Simulation summary

rev-vdW-DF2 run on amorphous InGaZnO₄ with 6.9 OH/nm², band of the bend of OH bonded to Ga and In (the lower in wavenumber of 2 such; one mode per cell) at the reacting site after the step O-H* + SiH3(NiPr2) → O-SiH3* + HNiPr2, cell covering 1.2 square nanometres (remark: not checked against measurements; one small patch, and a learned potential made the glass; the product may have lower forms; less sure, as it couples to atoms that were held) finished: IR band intensity per simulation cell (electric field along the surface normal) = 7.2 km/mol
r2SCAN+rVV10 run on dicobalt hexacarbonyl tert-butylacetylene adsorbed on bare TiN(111), ending in Ti, coverage 0.68 per nm², reacted: split into Co2C12H9O6 (on Ti) and H (on Ti), 1 C-H bond opened (remark: this method missed its lab check; the slab's magnetism is unchecked; the slab's magnetism is probably much exaggerated; other products may be lower) finished: reactive adsorption energy relative to the gas-phase molecule (negative = exothermic) = -14.95 eV
r2SCAN+rVV10 run on Ti/InP(110) (single adatom, bare surface) finished: nearest P neighbor distance in the transition-state geometry of the most favorable hop = 2.46 Å, saddle-point height over the outermost atom of the clean surface, lowest-energy hopping path = 0.00 Å, q_Bader(TS), lowest-barrier hop = 1.16 e, abs(μ_spin) on the adatom (Hirshfeld, easiest-hop saddle) = 1.71 μB
detailed balance with unit sticking on rev-vdW-DF2 run on Zr(CH3)2Cp2 adsorbed on Si-terminated ZrSi2(021) (axes c < a < b) (remark: this method missed its lab check on binding energies) finished: log10 of the rate constant for desorption in s⁻¹ at 200 °C = 6.2, log10 of the rate constant for desorption in s⁻¹ at 300 °C = 8.3, log10 of the rate constant for desorption in s⁻¹ at 400 °C = 9.8
RPBE on rescaled rev-vdW-DF2 geometries run on one Pd atom replacing an Si atom in the topmost plane of the CsCl-type RuSi(110) surface terminated by both Ru and Si (remark: the same calculation in rev-vdW-DF2 missed its lab check on pure metals) finished: Pd_Si defect formation energy with chemical potentials from solid Pd and solid Si = 1.24 eV, energy of segregation from the corresponding site 4.2 Å deep to this site (negative if favorable) = -1.04 eV
HSE06 on r2SCAN geometries run on amorphous Ga-Zn oxide (Ga:Zn = 2:1), O atom (bonded to 2 Ga and 1 Zn at 1.81 to 1.91 Å), defect-free, quenched sample 7 (remark: such values missed their lab check; a learned potential made the glass) finished: ¹⁷O quadrupole coupling constant (C_Q) = 5.64 MHz
G0W0@ωB97X-D3(BJ)//ωB97X-D3(BJ) run on gaseous ZrCp(NH2)2, name: diamido(cyclopentadienyl)zirconium (remark: not checked against measurements) finished: binding energy of occupied level 1, counted from the highest, with levels of like energy grouped = 5.6 eV, binding energy of occupied level 2, counted from the highest, with levels of like energy grouped = 8.9 eV, binding energy of occupied level 3, counted from the highest, with levels of like energy grouped = 9.0 eV, binding energy of occupied level 4, counted from the highest, with levels of like energy grouped = 9.3 eV, binding energy of occupied level 5, counted from the highest, with levels of like energy grouped = 12.2 eV, binding energy of occupied level 6, counted from the highest, with levels of like energy grouped = 13.1 eV
transition-state theory on r2SCAN+rVV10 run on Pd/Ag(100), single adatom at a close-packed step (remark: this method missed its lab check on barriers) finished: jump rate per path over the step edge to the lower terrace at 25 °C = 4.7e-08 s⁻¹, jump rate per path over the step edge to the lower terrace at 100 °C = 0.00046 s⁻¹, jump rate per path over the step edge to the lower terrace at 250 °C = 16 s⁻¹, jump rate per path over the step edge to the lower terrace at 400 °C = 5200 s⁻¹
G0W0@ωB97X-D3(BJ)//ωB97X-D3(BJ) run on gaseous Zr(NEtMe)2, name: bis(ethylmethylamido)zirconium (remark: not checked against measurements; a ground state's spin is unsure; spin-contaminated) finished: binding energy of occupied level 19, counted from the highest, with levels of like energy grouped = 35.6 eV
rev-vdW-DF2 run on reaction Hf(N(CH3)2)* → Hf(CH3NCH2)* + H* on Si-terminated HfSi(210) (axes b < c < a) (remark: this method puts whole depositions too far uphill) finished: reaction energy with each species adsorbed separately = 0.21 eV
r2SCAN on PBEsol geometries run on Ir (space group Fm-3m), randomly placed Pd atoms on Ir sites, 12.0 per 100 lattice sites finished: N(EF) = 0.95 states/(eV atom)
r2SCAN meta-GGA run on cubic Sc₂O₃ (space group #206), nearest-neighbor Mg_{Sc}–Mg_{Sc} pair, charge state 0, Sc site with 6 O neighbours at 2.08–2.16 Å and Sc site with 6 O neighbours at 2.12 Å (remark: such values missed their lab check, which had only other elements) finished: ΔEB(Sc 2p) w.r.t. perfect bulk (initial-state approx., 1 atom, 3.6 Å from defect center) = -0.06 eV, ΔEB(Sc 2p) w.r.t. perfect bulk (initial-state approx., 1 atom, 4.3 Å from defect center) = -0.04 eV, ΔEB(Sc 2p) w.r.t. perfect bulk (initial-state approx., 1 atom, 4.5 Å from defect center) = -0.02 eV